Simulation summary

| Crystal | Symmetry | System | Method | Remark | Result |
|---|---|---|---|---|---|
| orthorhombic RhCo<sub>5</sub>Ni<sub>2</sub> | Pmmn | - | PBEsol+DMFT | - | largest lasting moment of a d shell in the paramagnet 0.890 μB; largest instantaneous moment of a d shell 1.654 μB; mass enhancement of the quasiparticles 2.208 |
| La2Ni3AuAs4 | P-4m2 | neutral Au vacancy, 40-atom cell | PBEsol+DMFT | - | largest lasting moment of a d shell in the paramagnet 0.108 μB; largest instantaneous moment of a d shell 1.000 μB |
| Ni2V2O7 | C2/c | - | PBEsol+DMFT | not the ground state | largest lasting moment of a d shell in the paramagnet 1.838 μB; largest instantaneous moment of a d shell 1.889 μB |
| CuAu-type NiPt | - | - | PBEsol+DMFT | - | largest lasting moment of a d shell in the paramagnet 0.326 μB; largest instantaneous moment of a d shell 1.065 μB |
| monoclinic AgSnZnMnSe<sub>4</sub> | C2 | - | PBEsol+DMFT | - | largest lasting moment of a d shell in the paramagnet 4.294 μB; largest instantaneous moment of a d shell 4.356 μB |
| 1T-titanium diselenide | - | molybdenum at the titanium position, 1 in 9 | PBEsol+DMFT | - | largest lasting moment of a d shell in the paramagnet 1.089 μB; largest instantaneous moment of a d shell 2.064 μB |
| rhombohedral Fe<sub>4</sub>GaGe<sub>3</sub> | R3 | neutral vacancy on the gallium sublattice, 32-atom cell | PBEsol+DMFT | - | largest lasting moment of a d shell in the paramagnet 1.146 μB; largest instantaneous moment of a d shell 2.005 μB |
| orthorhombic VW(001) surface | Imma | 4.3 Å film | PBEsol+DMFT | - | largest lasting moment of a d shell in the paramagnet 0.271 μB; largest instantaneous moment of a d shell 1.847 μB; mass enhancement of the quasiparticles 1.170 |
| monoclinic ruthenium diselenide (RuSe<sub>2</sub>) | C2/m | 2D sheet, 3 layers | PBEsol+DMFT | - | largest lasting moment of a d shell in the paramagnet 0.073 μB; largest instantaneous moment of a d shell 1.487 μB |
| trigonal Ti<sub>2</sub>CoNi<sub>2</sub>Si<sub>4</sub> | P3m1 | - | PBEsol+DMFT | - | largest lasting moment of a d shell in the paramagnet 0.066 μB; largest instantaneous moment of a d shell 1.607 μB; mass enhancement of the quasiparticles 1.129 |
| tetragonal FePd<sub>3</sub>(100) surface | I4/mmm | 7.7 Å film | PBEsol+DMFT | - | largest lasting moment of a d shell in the paramagnet 3.070 μB; largest instantaneous moment of a d shell 3.155 μB |
| tetragonal Ba<sub>2</sub>Nb<sub>5</sub>O<sub>9</sub> | P4/mmm | - | PBEsol+DMFT | - | largest lasting moment of a d shell in the paramagnet 0.151 μB; largest instantaneous moment of a d shell 1.551 μB |